Compound, Symmetry, Case, Theory, Volume [Å³ per atom]
Y₃NbO₇ (yttrium niobium oxide), Cmmm, at 10 GPa, r2SCAN, 12.7
Au3In2Ag, C2/m, -, PBEsol, 19.0
Ca₃BAsO₃, P6₃/mmc, -, PBE, 17.2
Ag6BiSbSe6, R3, -, PBE, 25.8